We ran transition-state theory on optB88-vdW//r²SCAN+rVV10 on MoCl5 adsorbed on methylated a-SiO2 (SiOCH model) with 2.8 Si-CH3 and 1.4 OH per nm² (lateral cell area 1.45 nm², under 10 Pa of gas) (remark: not checked against measurements; one patch of a glass that a learned potential made; the slab may have a lower form) and found that its log10 of the equilibrium site occupancy (fraction of sites) by the intact molecule at 250 °C, neglecting reactions is -6.1.